Formula, Space group, Theory, Remark, Result
intermetallic NbV₅Rh₂, P4̄m2, r2SCAN, -, Vzz at the Nb nucleus 13.3 ×10²¹ V/m²; Nb quadrupolar asymmetry parameter ηQ 0.00; Nb NQCC (absolute value) 103 MHz; highest NQR transition frequency for Nb 17.1 MHz; Vzz at the Rh nucleus -0.32 ×10²¹ V/m²; Rh quadrupolar asymmetry parameter ηQ 0.58
intermetallic SrAg₄Al₉, I4/mcm, r2SCAN, "metallic, and in good metals electrons carry most of the heat", K/μ 4.53; speed of longitudinal sound waves 4.56 km s⁻¹; transverse acoustic velocity 1.88 km s⁻¹; vm 2.13 km s⁻¹; TD 240 K; theoretical minimum κL 0.66 W m-1 K-1
intermetallic Ni₁₂CuZn₃, P4/mmm, r2SCAN + SOC, -, orbital moment of Cu for c-axis magnetisation 0.004 μ_B; Cu orbital magnetic moment (spin quantization axis along a) 0.005 μ_B
Cr5CoIr6, Immm, r2SCAN, -, magnitude of the spin contribution to the cobalt magnetic moment in the presence of SOC 1.92 μ_B
SrRuF₆ (strontium ruthenium fluoride), R3̄m, r2SCAN, -, NN Ru–F separation 1.92 Å; NN Sr–F separation 2.66 Å
CsUVCl₆ (cesium uranium vanadium chloride), P312, HSE06, -, maximum absolute local magnetic moment on U (atomic-sphere integration) 2.70 μ_B; maximum absolute local magnetic moment on V (atomic-sphere integration) 2.50 μ_B
HfTi4In3, P4/mmm, r2SCAN, -, DOS at EF with SOC 0.63 per eV per atom
AgBa₂O₆Sb, I4/m, r2SCAN, -, K/μ 2.60; speed of longitudinal sound waves 4.99 km s⁻¹; transverse acoustic velocity 2.52 km s⁻¹; vm 2.82 km s⁻¹; TD 344 K; theoretical minimum κL 0.93 W m-1 K-1